Calculated properties

Within r2SCAN, cubic Ca6GaO2Sb(100) [#225] is found to have a surface energy of 0.89 J/m².
Within r2SCAN+rVV10, tetragonal AsIrLa(101) [#109] is found to have a surface energy of 1.42 J/m².
Within r2SCAN, hexagonal AuCaSi(10-11) [#187] is found to have a surface energy of 0.73 J/m².
Within PBE, the (110) surface of Li2PtGa [F-43m] is found to have a surface energy of 0.91 J/m².
hexagonal AcSi2(11-20) [#191] was studied in PBE, where its surface energy equals 0.64 J/m².
cubic LiLu2Pd(111) [#225] (alt. termination) was studied in r2SCAN, where its surface energy equals 1.05 J/m².
Within r2SCAN+rVV10, monoclinic AcBO3(110) [#11] is found to have a surface energy of 0.80 J/m².
Within r2SCAN, trigonal Nb2CH2(0001) [#164] is found to have a surface energy of 1.04 J/m².
Within PBE, α-Th(210) is found to have a surface energy of 1.33 J/m².
Within r2SCAN, tetragonal Ge4KNi4Y(001) [#123] (alternate slab termination, spin-restricted) is found to have a surface energy of 0.62 J/m².
tetragonal Au2Mg10Pd9(001) [#139] was studied in r2SCAN, where its surface energy equals 1.02 J/m².
Within r2SCAN+rVV10, cubic S2Sn(311) [#227] is found to have a surface energy of 0.55 J/m².
The (100) surface of BaLaRh4 [F-43m] (another cut) was studied in PBE, where its surface energy equals 1.24 J/m².
Within PBE, cubic LaLiSn(111) [#216] (remark: may be polar) is found to have a surface energy of 0.63 J/m².
Within r2SCAN, orthorhombic GePtRh(211) [#62] is found to have a surface energy of 1.82 J/m².
Within PBE, hexagonal BaPd(11-20) [#194] is found to have a surface energy of 0.55 J/m².
cubic Ba2BiPd(111) [#225] was studied in r2SCAN+rVV10, where its surface energy equals 0.31 J/m².
Within r2SCAN+rVV10, monoclinic Cs2O2Sn(010) [#14] is found to have a surface energy of 0.18 J/m².
tetragonal B2BaIr2(001) [#139] was studied in r2SCAN, where its surface energy equals 0.89 J/m².
Within r2SCAN, the (100) surface of LaNi4In [F-43m] (no spin) is found to have a surface energy of 1.54 J/m².
tetragonal Ac2AsMgSi(001) [#129] was studied in r2SCAN, where its surface energy equals 0.69 J/m².
The (11-21) surface of B2PN [P3m1] was studied in r2SCAN (remark: may be polar), where its surface energy equals 0.12 J/m².
tetragonal LaY(110) [#129] was studied in PBE, where its surface energy equals 0.81 J/m².
tetragonal HLiS(001) [#129] was studied in r2SCAN+rVV10, where its surface energy equals 0.11 J/m².
The (110) surface of Zr3SnB [Pm-3m] was studied in r2SCAN+rVV10, where its surface energy equals 2.09 J/m².
B2 RuTa(111) [#221] was studied in PBE, where its surface energy equals 2.12 J/m².
The (10-12) surface of Au3In2 [P-3m1] was studied in r2SCAN+rVV10, where its surface energy equals 0.99 J/m².
inverse perovskite InNSc3(110) was studied in r2SCAN, where its surface energy equals 1.86 J/m².
orthorhombic O2SrZn(101) [#62] was studied in r2SCAN+rVV10, where its surface energy equals 1.11 J/m².
Within r2SCAN, the (130) surface of MgGa [I41/a] is found to have a surface energy of 0.76 J/m².
The (112) surface of alpha-Ta5Si3 [I4/mcm] was studied in r2SCAN, where its surface energy equals 2.55 J/m².
orthorhombic Ba3Pb5(111) [#63] was studied in PBE, where its surface energy equals 0.36 J/m².